RPBE//r2SCAN+rVV10 run on (001) facet of SnF4, reaction Sn* + 4 F* + 3 CF3COOH(g) → Sn vacancy + SnF(CF3COO)3(g) + 3 HF(g) at a top Sn atom (originally bonded to 6 F), periodic surface cell, 1.65 nm² in area (remark: r2SCAN+rVV10 missed its lab check on which materials etch) finished: overall reaction energy per atom removed = 1.79 eV
DD-PBE0 on HSE06 geometries run on α-Al2O3 [R-3c], Zn on Al's site next to a vacancy of Al, charge -1, spin 3/2, about C1 symmetry, nucleus: Zn with 6 O at 1.93 to 2.18 Å, part of the defect, 4.69 Å from the atom with the most spin (remark: the ground state is unsure) finished: ⁶⁷Zn quadrupolar coupling constant C_Q = 18.1 MHz, spin density integrated over the atom's Voronoi cell = 0.027 electrons
PBEsol on HSE06 geometries run on 2H-AlN, complex of magnesium incorporated on the aluminum sublattice and germanium incorporated on the aluminum sublattice, charge -1, spin 1/2, about C1 symmetry, nucleus: Al with 4 N at 1.83 to 1.91 Å, 3.21 Å from the atom with the most spin (remark: this charge is never the stable one) finished: ²⁷Al quadrupolar coupling constant = -4.66 MHz, spin density integrated over the atom's Voronoi cell = 0.010 electrons
RPBE run on diffusion of the interstitial N along the Σ9 (221)[1-10] symmetric tilt grain boundary in CsCl-type RuAl (remark: not checked against measurements) finished: activation energy for migration along [1-10] = 1.27 eV, activation energy for migration along [11-4] = 1.88 eV, minimum migration barrier over directions, relative to the bulk value = -0.37 eV, migration barrier in the easiest direction minus the bulk's, plus the segregation energy = -1.02 eV
harmonic transition-state theory on RPBE//rev-vdW-DF2 run on the reaction chd* → cyclo[CH2CHCHCHCHCH]* + H* on Ru(0001) precovered with 1.3 dmpd per nm², 1.59 nm² cell, chd: 1,3-cyclohexadiene, dmpd: 2,4-dimethylpentadienyl (remark: any barrier to entering the layer is left out; may be too fast, as any rise to the separated fragments isn't counted) finished: log10(reaction probability per collision from the gas) at 300 °C, site blocking by the layer ignored = -4.5
DFT-HSE06 run on wurtzite GaN [P63mc], Fe on Ga's site next to interstitial Be, in its lowest form at each charge (remark: not checked against measurements) finished: (+/2+) double donor level above the valence band = 1.19 eV, pressure coefficient of ε(+2/+1) − E_V = -5 meV/GPa, pressure coefficient of E_C − ε(+2/+1) = 43 meV/GPa
DFT-HSE06 run on beta-Si3N4, iridium at an interstitial site, charge 0, spin 1/2, about C1 symmetry, nucleus: Si with 4 N at 1.74 to 1.82 Å and 1 Ir at 2.34 Å, 2.34 Å from the atom with the most spin (remark: the isotropic part lacks core polarization) finished: Fermi-contact hyperfine coupling a for silicon-29 = 12.1 MHz, A_dip(²⁹Si) (A∥ = A_iso + 2A_dip) = -0.59 MHz
transition-state theory on rev-vdW-DF2 with r2SCAN+rVV10's prefactor run on In/1T-PtSe2 monolayer (single adatom) (remark: the same calculation in r2SCAN+rVV10 missed its lab check on barriers) finished: rate constant k_hop(25 °C) per path, easiest direction = 9.9e+09 s⁻¹, rate constant k_hop(100 °C) per path, easiest direction = 2.7e+10 s⁻¹
r2SCAN on HSE06 geometries run on argutite (GeO2), complex of hydrogen at an interstitial site and arsenic incorporated on the germanium sublattice, charge +1, spin 1/2, about C1 symmetry, nucleus: Ge with 6 O at 1.85 to 1.91 Å, 3.41 Å from the atom with the most spin (remark: this charge is never the stable one; the isotropic part lacks core polarization) finished: ⁷³Ge isotropic HF parameter a = -19.7 MHz, ⁷³Ge axial hyperfine parameter b (defined by A∥ = a + 2b) = -0.35 MHz
DFT-PBEsol run on Mg replacing Ti at the (131) twin boundary in C54-phase TiSi2, one solute atom per 0.73 nm², Miller indices for the setting with short a, intermediate b and long c (remark: not checked against measurements; may depend strongly on the coverage) finished: solute-induced change in the work of separation per solute atom in the Rice-Wang model, lowest-energy site on either fracture surface (negative = embrittling) = -1.83 eV
HISS run on interstitial hydrogen near the interfaces of SiO2 with the two polar faces of Al0.25Ga0.75N, amorphous SiO2 on Al0.25Ga0.75N(0001) (metal polarity), interface 1, 1.5 Å into the SiO2, with 1 N bond(s) at charge +1 and 1 Al bond(s) at charge -1 (remark: one site in one model; shallow levels aren't counted; its depth differs with its charge) finished: charge state with minimum formation energy at the Al0.25Ga0.75N VBM = 1 e, thermodynamically stable charge state at E_F = E_CBM in Al0.25Ga0.75N = -1 e
r2SCAN + defect scattering theory run on Al3 Zr1 [Pm-3m], complex of an aluminum vacancy defect and nitrogen at an interstitial site (remark: not checked against measurements) finished: dilute-limit defect resistivity per at.% = 12.4 μΩ cm per at.%
r2SCAN+rVV10 run on clean (110) face of GaSb, reaction Zn(CH3)2(g) → ZnCH3* + CH3* (dissociative adsorption; ZnCH3 goes to the Sb atom and CH3 to the Ga atom) at two bonded surface atoms (bare Ga and bare Sb), slab model with a 1.58 nm² lateral cell (remark: this method missed its lab check on barriers) finished: E_a from the adsorbed state = 0.21 eV, ΔE_TS with reactants at infinite separation as reference = -0.48 eV, reverse activation energy = 0.71 eV, overall energy barrier (largest rise from any state to a later one) = 0.21 eV
r2SCAN-D4//ωB97X-D3(BJ) run on gas-phase abstraction Ru(Me-amd)2(CO)2 + OH → Ru(CH3NC(CH2)NCH3)(Me-amd)(CO)2 + H2O, Me-amd: N,N'-dimethylacetamidinate (remark: the same calculation in ωB97M-V missed its lab check on activation energies) finished: activation enthalpy ΔH‡ at 298 K for the doublet pathway from isolated reactants = -37.0 kJ mol⁻¹
r2SCAN+rVV10 run on α-cristobalite SiO2(101) with 4.9 NH2 per nm², band of the rock of NH2 bonded to Si (mixed with the motion of the slab's own bonds; Si-N stretch of NH2 bonded to Si; 4 modes per cell) at the reacting site after the step N-H* + HfCl4 → N-HfCl3* + HCl, 1.6 nm² cell (remark: such values missed their lab check in r2SCAN+rVV10; one of several forms of this termination; the product may have lower forms) finished: intensity-weighted band center in the harmonic approximation = 899 cm-1
DFT-r2SCAN run on 2H-CdSe (P6₃mc) with Al substituting for 2.78% of the Cd, 4.9×10²⁰ cm⁻³, ordered neutral dopants, r2SCAN+rVV10 lattice parameters of the pristine host, spin-orbit coupling neglected (remark: not checked against measurements) finished: number of conduction electrons per impurity atom = 1